Simulation summary

* Pb3SnSe3Te (space group R3m), -3% biaxial strain in the (0001) plane: mTASK (remark: doubtful: the result may owe much to the strain of another method's geometry) calculated Eg 0.55 eV